Computed values

Within r2SCAN meta-GGA, P at the coincidence interface of Ir(111) with Al-terminated α-Al2O3(0001) (most stable site, one solute atom per 0.77 nm², matched at 3:1 surface cells, rotated by 30°, Al2O3 strained by -1.1% and -1.1%) (remark: an idealized interface, with no sites tried inside the Al2O3) is found to have a d_min(P-Ir) at the P solute of 2.39 angstrom, a d_min(P-O) at the P solute of 2.90 angstrom, a d_min(P-Al) at the P solute of 2.93 angstrom, a Bader charge on the P solute atom of 0.07 e and a Voronoi volume of the P solute of 14.1 Å3.